First-principles data

compound  space group  case  theory  result
trigonal Tb2CH2  P-3m1  -  PBE  calculated density 7.71 g/cm³; decomposition energy (negative if stable) 27 meV per atom; total DOS at the Fermi energy 0.08 per eV per atom
trigonal MnTcI6  P312  double counting: following, kelvin: 600  PBEsol+DMFT at 600 K with no U on the anions, paramagnetic  computed paramagnetic-phase band gap from dynamical mean-field theory 1.1 eV; largest persistent on-site moment along one axis in the paramagnetic DMFT solution 4.8 μ_B; largest equal-time local moment ⟨m_z²⟩^(1/2) from dynamical mean-field theory (DMFT) 4.80 μ_B
TlGaTe2  I4/mcm  -  HSEsol  computed smallest direct gap 0.76 eV; calculated density 7.36 g/cm³; decomposition energy (negative if stable) -74 meV per atom
monoclinic ordered LiMg0.8Hg0.2  P2/m  -  r²SCAN  net magnetization 0.00 Bohr magnetons per atom
rhombohedral MgNiFe4O8  R3m  -  r2SCAN+U  average volume per atom 10.6 Å3/atom
KBiPd2O4  P4/mmm  -  HSE06  net magnetization 0.00 Bohr magnetons per atom
monoclinic Na2FeO3  C2/m  -  r²SCAN  computed smallest direct gap 1.64 eV
orthorhombic TiCrB2  Amm2  -  r²SCAN  net magnetization 0.00 Bohr magnetons per atom
monoclinic CuMg9O10  C2/m  -  r²SCAN  average volume per atom 9.3 Å3/atom
trigonal Ra2MnCl6  P-3m1  -  r2SCAN+U  formation energy -2.45 eV per atom
orthorhombic LiBiO2  Ibam  -  r2SCAN+D3  formation energy -1.64 eV per atom
orthorhombic Na5NiO4  Pmmn  -  r²SCAN  computed smallest direct gap 1.58 eV